Computed values

TaW6Nb (space group P4/mmm) by PET-OMat-S (machine-learned potential) -> bulk modulus K 266 GPa
tetragonal Cr$_2$Fe$_5$Ni (space group No. 139) by DFT-PBEsol (remark: doubtful) -> bulk modulus K 179 GPa
HfV2C (space group Cmcm) by MACE-MPA-0 (machine-learned potential) -> bulk modulus K 169 GPa
WRu6Ti5 (space group Cmmm), on the lattice of WRu6Al5 by DFT (r2SCAN) -> bulk modulus K 322 GPa
monoclinic ordered CdAl$_{1.5}$Ga$_{0.5}$Se$_4$ (space group No. 5) by PET-MAD-S 1.6 (machine-learned potential) -> bulk modulus K 38 GPa
monoclinic V$_{10}$Os (space group No. 12) by DFT-PBEsol -> bulk modulus K 220 GPa
Zr12In2BiAs (space group Fm-3) by PET-MAD-S 1.6 (machine-learned potential) -> bulk modulus K 93 GPa
trigonal InGaAlP$_3$ (space group No. 156) by DFT-PBEsol -> bulk modulus K 78 GPa
Ta3MnO8 (space group Cm) by PET-OMat-S (machine-learned potential) (remark: not the ground state) -> bulk modulus K 165 GPa
PdPt4 (space group C2/m) by EAM (force field) -> bulk modulus K 283 GPa
orthorhombic RhAsS (space group No. 31) by BEEF-vdW -> bulk modulus K 127 GPa
hexagonal FePdNi (space group No. 187) by MACE-MPA-0 (machine-learned potential) -> bulk modulus K 161 GPa
trigonal Cr$_2$AsTe$_6$ (space group No. 162) by SevenNet-l3i5 (machine-learned potential) (remark: doubtful: it relaxed to a cell whose proportions differ from the given one's by over 8%) -> bulk modulus K 19 GPa
tetragonal Ni$_2$FeGaN (space group No. 123) by DFT-PBEsol -> bulk modulus K 218 GPa
rhombohedral AlCuF$_6$ (space group No. 148) by SevenNet-l3i5 (machine-learned potential) -> bulk modulus K 39 GPa
orthorhombic IrSeBr (space group No. 59) by rVV10 -> bulk modulus K 41 GPa
tetragonal Pt$_5$CdSi (space group No. 123) by DFT-PBEsol -> bulk modulus K 223 GPa
ZrSc2Pt3In3 (space group Amm2) by PET-OMAD-S (machine-learned potential) -> bulk modulus K 126 GPa
Zn2Hg2SSe3 (space group R3m) by PET-MAD-S 1.6 (machine-learned potential) -> bulk modulus K 55 GPa
tetragonal calcium metatantalate (space group No. 123) by DFT (r2SCAN) -> bulk modulus K 219 GPa
rhombohedral Ge$_{13}$C$_3$ (space group No. 160) by PET-MAD-S 1.6 (machine-learned potential) -> bulk modulus K 87 GPa
trigonal B$_4$N$_2$PAs (space group No. 156) by MACE-MPA-0 (machine-learned potential) -> bulk modulus K 192 GPa
hexagonal LaPdAl (space group No. 187) by PET-OMAD-S (machine-learned potential) (remark: doubtful: it relaxed to a cell whose proportions differ from the given one's by over 8%) -> bulk modulus K 70 GPa
monoclinic Li$_2$CuTaS$_4$ (space group No. 7) by PET-MAD-S 1.6 (machine-learned potential) -> bulk modulus K 43 GPa
rhombohedral CoAgBi$_6$ (space group No. 148), at the lattice parameters of CoAgSn$_6$ by PET-OMat-S (machine-learned potential) -> bulk modulus K 97 GPa
orthorhombic ordered GaSb$_{0.5}$P$_{0.5}$ (space group No. 26) by GAM -> bulk modulus K 54 GPa
trigonal B$_6$PAs$_3$Sb$_2$ (space group No. 156) by GAM -> bulk modulus K 124 GPa
cubic NbMnIrAl (space group No. 216) by DFT-PBEsol -> bulk modulus K 245 GPa
orthorhombic EuCa$_2$Sn$_4$ (space group No. 71) by DFT-PBEsol -> bulk modulus K 40 GPa
tetragonal ScMn$_2$In$_4$ (space group No. 139) by MACE-MPA-0 (machine-learned potential) -> bulk modulus K 62 GPa
tetragonal NbMnGa (space group No. 107) by MACE-MPA-0 (machine-learned potential) -> bulk modulus K 134 GPa
monoclinic Hf$_4$ZrVN$_4$ (space group No. 8) by MACE-MPA-0 (machine-learned potential) -> bulk modulus K 193 GPa